DFT results

interstitial O in amorphous Ga-Zn oxide (Ga:Zn = 5:1), charge 0, as a peroxide ion, with O bonded to Ga at 1.92 Å, Ga at 2.02 Å, and O bonded to Zn at 1.99 Å, Ga at 2.05 Å; r²SCAN (remark: a learned potential made the glass); O-O bond length 1.469 Å; highest harmonic wavenumber of the defect's atoms, with the host held 912 cm-1; mean Bader charge of that O -0.72 e
interstitial O2 in amorphous In-Ga-O (In:Ga = 1:5), charge -1, as a superoxide ion, with O bonded to Ga at 2.14 Å, Ga at 2.27 Å, and O bonded to Ga at 2.13 Å; r²SCAN (remark: a learned potential made the glass); O-O bond length 1.318 Å; highest harmonic wavenumber of the defect's atoms, with the host held 1186 cm-1; mean Bader charge of that O -0.40 e